{"compound": "methylated amorphous SiO2 (a model of SiOCH), with 2.8 Si-CH3 and 1.4 OH per nm²", "system": "reaction [C4H10O3P]* + Ru(chd)(CO)3 → [C4H10O3P]Ru(chd)(CO)2* + CO (Ru(chd)(CO)3 = tricarbonyl(1,3-cyclohexadiene)ruthenium) at a full inhibitor layer of butylphosphonic acid (bound by BuPO3H2 + OH* → PC4H10O3* + H2O; 0.7 per nm²), 1.45 nm² cell", "method": "r2SCAN+rVV10", "remark": "an unconfirmed saddle; one patch of a glass that a learned potential made; the slab may have a lower form", "qB(reacting O, TS) from Bader charge analysis [e]": -1.51, "qB(reacting Ru, TS) from Bader charge analysis [e]": 0.70, "qB(reacting C, TS) from Bader charge analysis [e]": 1.10}